Simulation summary

[r²SCAN] layered hexagonal AlN alloyed with Lu (16.7% of the cation sublattice), flat layers imposed, 0 GPa, Al₄₀Lu₈N₄₈ quasirandom supercell, single configuration (remark: not checked against measurements): energy difference from the wurtzite phase, E − E_wurtzite = 213.3 meV per formula unit
[LDA] layered hexagonal Ga₀.₇₅Sc₀.₂₅N alloyed with Al (16.7% of the cation sublattice), flat layers imposed, 0 GPa, Ga₂₈Sc₁₂Al₈N₄₈ quasirandom supercell, single configuration (remark: not checked against measurements): energy difference from the wurtzite phase, E − E_wurtzite = 214.3 meV per formula unit
[GGA-PBEsol] Ca/Ti co-substituted GaN in the layered hexagonal phase, kept flat, with cation-site fractions of 8.33% and 8.33%, respectively, 0 GPa, Ga₄₀Ca₄Ti₄N₄₈ quasirandom supercell, single configuration (remark: not checked against measurements): energy difference from the wurtzite phase, E − E_wurtzite = 325.6 meV per formula unit
[HSE06 on r2SCAN+rVV10 geometries] sphalerite-type AlN with Ca and Hf occupying 12.5% and 12.5% of the cation sublattice, respectively, 0 GPa, Al₃₆Ca₆Hf₆N₄₈ quasirandom supercell, single configuration (remark: not checked against measurements): energy difference from the wurtzite phase, E − E_wurtzite = 79.4 meV per formula unit
[LDA] zinc blende AlN doped with 16.7% Er on the cation sites, 0 GPa, Al₄₀Er₈N₄₈ quasirandom supercell, single configuration (remark: not checked against measurements): energy difference from the wurtzite phase, E − E_wurtzite = 74.5 meV per formula unit
[r²SCAN] zinc blende Ga₀.₇₅Sc₀.₂₅N doped with 2.08% B on the cation sites, 0 GPa, Ga₃₅Sc₁₂BN₄₈ quasirandom supercell, single configuration (remark: not checked against measurements): energy difference from the wurtzite phase, E − E_wurtzite = 48.4 meV per formula unit
[GGA-PBEsol] rock salt AlN with Mg on 8.33% of the cation sites and Ti on 8.33% of the cation sites, stress-free, one quasi-random Al40Mg4Ti4N48 cell (remark: the same calculation in r2SCAN+rVV10 missed its lab check): energy difference from the wurtzite phase, E − E_wurtzite = 106.5 meV per formula unit
[r²SCAN] zinc blende AlN with In on 16.7% of the cation sites, stress-free, one quasi-random Al40In8N48 cell (remark: not checked against measurements): energy difference from the wurtzite phase, E − E_wurtzite = 53.1 meV per formula unit
[HSE06 on r2SCAN+rVV10 geometries] layered hexagonal (held flat) AlN with compensating vacancies on 2.08% of the cation sites and compensating vacancies on 2.08% of the N sites, stress-free, Al47N47 cell (remark: not checked against measurements): energy difference from the wurtzite phase, E − E_wurtzite = 165.2 meV per formula unit
[LDA] layered hexagonal polymorph of AlN (kept unbuckled) with calcium on 18.8% of the metal sites and 6.25% of the nitrogen sites vacant for charge balance, 0 GPa, Al₃₉Ca₉N₄₅ quasirandom supercell, single configuration (remark: not checked against measurements): energy difference from the wurtzite phase, E − E_wurtzite = 142.4 meV per formula unit
[HSE06 on r2SCAN+rVV10 geometries] Ti-doped zinc-blende Al₀.₆₇Sc₀.₃₃N (18.8% of cation sites) with 6.25% compensating cation vacancies, 0 GPa, Al₂₀Sc₁₆Ti₉N₄₈ quasirandom supercell, single configuration (remark: not checked against measurements): energy difference from the wurtzite phase, E − E_wurtzite = 168.4 meV per formula unit
[HSE06 on r2SCAN+rVV10 geometries] Mg/Nb co-substituted GaN in the layered hexagonal phase, kept flat, with cation-site fractions of 16.7% and 8.33%, respectively, 0 GPa, Ga₃₆Mg₈Nb₄N₄₈ quasirandom supercell, single configuration (remark: not checked against measurements): energy difference from the wurtzite phase, E − E_wurtzite = 324.1 meV per formula unit
[GGA-PBEsol] La-doped rocksalt Al₀.₈₃Sc₀.₁₇N with 2.08% of the cation sites substituted, 0 GPa, Al₃₉Sc₈LaN₄₈ quasirandom supercell, single configuration (remark: the same calculation in r2SCAN+rVV10 missed its lab check): energy difference from the wurtzite phase, E − E_wurtzite = 179.7 meV per formula unit
[LDA] zinc blende GaN with Lu on 33.3% of the cation sites, stress-free, one quasi-random Ga32Lu16N48 cell (remark: not checked against measurements): energy difference from the wurtzite phase, E − E_wurtzite = 57.2 meV per formula unit
[GGA-PBEsol] sphalerite-type AlN with Ca and Zr occupying 12.5% and 12.5% of the cation sublattice, respectively, 0 GPa, Al₃₆Ca₆Zr₆N₄₈ quasirandom supercell, single configuration (remark: not checked against measurements): energy difference from the wurtzite phase, E − E_wurtzite = 72.7 meV per formula unit
[GGA-PBEsol] layered hexagonal (held flat) GaN with Ca on 12.5% of the cation sites and compensating vacancies on 4.17% of the N sites, stress-free, one quasi-random Ga42Ca6N46 cell (remark: not checked against measurements): energy difference from the wurtzite phase, E − E_wurtzite = 319.7 meV per formula unit
[r²SCAN] Cd-doped rocksalt ZnO with 33.3% of the cation sites substituted, 0 GPa, Zn₃₂Cd₁₆O₄₈ quasirandom supercell, single configuration (remark: the same calculation in r2SCAN+rVV10 missed its lab check): energy difference from the wurtzite phase, E − E_wurtzite = 141.7 meV per formula unit
[r²SCAN] co-substituted layered hexagonal GaN (no buckling allowed) with Zn at a cation fraction of 4.17% and O at an anion fraction of 4.17%, 0 GPa, Ga₄₆Zn₂N₄₆O₂ quasirandom supercell, single configuration (remark: not checked against measurements): energy difference from the wurtzite phase, E − E_wurtzite = 468.0 meV per formula unit
[GGA-PBEsol] Mg/Si co-substituted GaN in the layered hexagonal phase, kept flat, with cation-site fractions of 4.17% and 4.17%, respectively, 0 GPa, Ga₄₄Mg₂Si₂N₄₈ quasirandom supercell, single configuration (remark: not checked against measurements): energy difference from the wurtzite phase, E − E_wurtzite = 450.0 meV per formula unit
[LDA] layered hexagonal (held flat) GaN with Yb on 25% of the cation sites, stress-free, one quasi-random Ga36Yb12N48 cell (remark: not checked against measurements): energy difference from the wurtzite phase, E − E_wurtzite = 285.2 meV per formula unit
[r²SCAN] La-doped rocksalt AlN with 8.33% of the cation sites substituted, 0 GPa, Al₄₄La₄N₄₈ quasirandom supercell, single configuration (remark: the same calculation in r2SCAN+rVV10 missed its lab check): energy difference from the wurtzite phase, E − E_wurtzite = 440.7 meV per formula unit
[r2SCAN+rVV10] rock salt ZnO with uncompensated vacancies on 4.17% of the O sites, σ = 0, Zn₄₈O₄₆ supercell (remark: this method missed its lab check): energy difference from the wurtzite phase, E − E_wurtzite = 182.2 meV per formula unit
[r²SCAN] zinc blende Al₀.₇₅Sc₀.₂₅N doped with 16.7% Y on the cation sites, 0 GPa, Al₂₈Sc₁₂Y₈N₄₈ quasirandom supercell, single configuration (remark: not checked against measurements): energy difference from the wurtzite phase, E − E_wurtzite = 125.7 meV per formula unit
[r²SCAN] Y-doped rocksalt Al₀.₆₇Sc₀.₃₃N with 12.5% of the cation sites substituted, 0 GPa, Al₂₆Sc₁₆Y₆N₄₈ quasirandom supercell, single configuration (remark: the same calculation in r2SCAN+rVV10 missed its lab check): energy difference from the wurtzite phase, E − E_wurtzite = 175.5 meV per formula unit
[r²SCAN] sphalerite-type Al₀.₆₇Sc₀.₃₃N with Mg and Hf occupying 8.33% and 8.33% of the cation sublattice, respectively, 0 GPa, Al₂₄Sc₁₆Hf₄Mg₄N₄₈ quasirandom supercell, single configuration (remark: not checked against measurements): energy difference from the wurtzite phase, E − E_wurtzite = 135.2 meV per formula unit
[r²SCAN] In-doped rocksalt Al₀.₆₇Sc₀.₃₃N with 2.08% of the cation sites substituted, 0 GPa, Al₃₁Sc₁₆InN₄₈ quasirandom supercell, single configuration (remark: the same calculation in r2SCAN+rVV10 missed its lab check): energy difference from the wurtzite phase, E − E_wurtzite = 160.2 meV per formula unit
[LDA] rock salt Al0.67Sc0.33N with Ga on 25% of the cation sites, stress-free, one quasi-random Al20Sc16Ga12N48 cell (remark: the same calculation in r2SCAN+rVV10 missed its lab check): energy difference from the wurtzite phase, E − E_wurtzite = 133.2 meV per formula unit
[r2SCAN+rVV10] zinc blende GaN with As on 8.33% of the anion sites, σ = 0, Ga₄₈N₄₄As₄ supercell (remark: not checked against measurements): energy difference from the wurtzite phase, E − E_wurtzite = 7.4 meV per formula unit
[GGA-PBEsol] layered hexagonal (held flat) AlN with La on 4.17% of the cation sites, stress-free, one quasi-random Al46La2N48 cell (remark: not checked against measurements): energy difference from the wurtzite phase, E − E_wurtzite = 224.4 meV per formula unit
[GGA-PBEsol] layered hexagonal Al₀.₆₇Sc₀.₃₃N alloyed with Lu (2.08% of the cation sublattice), flat layers imposed, 0 GPa, Al₃₁Sc₁₆LuN₄₈ quasirandom supercell, single configuration (remark: not checked against measurements): energy difference from the wurtzite phase, E − E_wurtzite = 39.4 meV per formula unit
[r²SCAN] rock salt AlN with Y on 8.33% of the cation sites, stress-free, one quasi-random Al44Y4N48 cell (remark: the same calculation in r2SCAN+rVV10 missed its lab check): energy difference from the wurtzite phase, E − E_wurtzite = 384.5 meV per formula unit
[HSE06 on r2SCAN+rVV10 geometries] layered hexagonal Zn₀.₆₇Mg₀.₃₃O alloyed with Sr (8.33% of the cation sublattice), flat layers imposed, 0 GPa, Zn₂₈Mg₁₆Sr₄O₄₈ quasirandom supercell, single configuration (remark: not checked against measurements): energy difference from the wurtzite phase, E − E_wurtzite = 84.8 meV per formula unit